Compound  Symmetry  Theory  Remark  Result
Sc2ZrRh  Imm2  r²SCAN  -  avg. Bader charge (Sc) 1.26 e; avg. Bader charge (Zr) 0.00 e; avg. Bader charge (Rh) -2.52 e
orthorhombic Cd(SH)Cl  Pmn2_1, orthorhombic  r²SCAN  -  magnitude of the Cl quadrupole coupling constant 16.1 MHz; highest zero-field quadrupole resonance frequency of the Cl nuclei 8.27 MHz
Y3Co2Ni7  R-3m  r²SCAN  -  mean Y Bader volume 14.4 Å³; mean Co Bader volume 13.0 Å³; mean Ni Bader volume 14.6 Å³
Cs4KZn3F12  Im-3m  r²SCAN  -  real relative permittivity (n² − k²) at 633 nm 2.4; optical dielectric constant (imaginary part, 633 nm) 0.25
orthorhombic LaIrIn4  Cmcm, orthorhombic  r²SCAN  -  spectral reflectance R(λ) at 450 nm 53 %; spectral reflectance R(λ) at 550 nm 55 %; spectral reflectance R(λ) at 633 nm 59 %; spectral reflectance R(λ) at 650 nm 60 %
Na4CuO3  Cc  r²SCAN  -  density of states effective mass for electrons 4.6 m0; Nc at 300 K 2.5e+20 cm^-3; energy separation to the next conduction band of the same spin 0.00 eV; energy of the opposite-spin conduction band minimum above the CBM 0.53 eV; hole mass 5.9 m0; mh* (DOS) 7.0 m0
SrAuScSe3  Cmcm  r²SCAN shifted to the HSE06 gap  -  calculated onset energy in excess of the band gap Eg 0.16 eV; direct absorption edge (α = 10 μm⁻¹) 2.72 eV; direct absorption coefficient at 589 nm 2.3 per μm; ideal solar cell efficiency for a 0.5 μm thick absorber with direct absorption only 21.9 %
tetragonal RbNa2PO4  I-42m, tetragonal  r²SCAN  -  avg. Bader charge (Rb) 0.85 e; avg. Bader charge (Na) 0.88 e; avg. Bader charge (P) 3.84 e; avg. Bader charge (O) -1.61 e
orthorhombic Y2Au8Ga  Immm, orthorhombic  r²SCAN  -  partial DOS of Y 4d states at EF per eV and Y atom 0.63; partial DOS of Au 5d states at EF per eV and Au atom 0.061; partial DOS of Ga 4s states at EF per eV and Ga atom 0.12; partial DOS of Ga 4p states at EF per eV and Ga atom 0.36
triclinic C11H11AgN2O3S  P-1, triclinic  r²SCAN+rVV10  -  energy above the convex hull 245 meV/atom; cohesive energy (E_coh) 4.84 eV atom⁻¹; density ρ 2.12 g/cm3
L21 Ru2TiGe  -  r²SCAN  -  minimum ruthenium–germanium bond distance d_min 2.62 Å; minimum ruthenium–titanium bond distance d_min 2.62 Å
orthorhombic Pr3OsO7  Cmcm, orthorhombic  r²SCAN  4f levels left out; 4f moments left out  slope of Eg versus pressure -12.8 meV/GPa; calculated ∂Eg/∂(ln V) 1.66 eV; calculated logarithmic volume derivative of the minimum direct bandgap 1.46 eV; slope of ln(magnetic moment) vs. ln(volume) 0.03; bulk modulus 129 GPa
trigonal ordered Rb0.5K1.5SeO4  P-3m1, trigonal  r²SCAN  -  minimum selenium–oxygen bond distance d_min 1.63 Å; minimum potassium–oxygen bond distance d_min 2.49 Å; minimum rubidium–oxygen bond distance d_min 2.73 Å
triclinic C16H28Cl2N4NiO8  P-1, triclinic  r²SCAN+rVV10  -  nickel electric field gradient (Vzz) -15.7 ×10²¹ V/m²; ηQ(Ni) 0.08; magnitude of the Ni quadrupole coupling constant 61.6 MHz; highest zero-field quadrupole resonance frequency of the Ni nuclei 30.8 MHz; chlorine electric field gradient (Vzz) 0.157 ×10²¹ V/m²; ηQ(Cl) 0.57
Sr2NiPdO5  Cmc21  r²SCAN+U  -  3d orbital population per Ni atom (occupied states) 8.2; centre of gravity of the occupied Ni 3d states with respect to the top of the valence band -3.36 eV; 4d orbital population per Pd atom (occupied states) 8.0; centre of gravity of the occupied Pd 4d states with respect to the top of the valence band -4.21 eV; 2p orbital population per O atom (occupied states) 5.1; centre of gravity of the occupied O 2p states with respect to the top of the valence band -2.79 eV
Hf4RhAl  I422  r²SCAN  -  maximum ρλ over the transport axes 54.6 ×10⁻¹⁶ Ω m²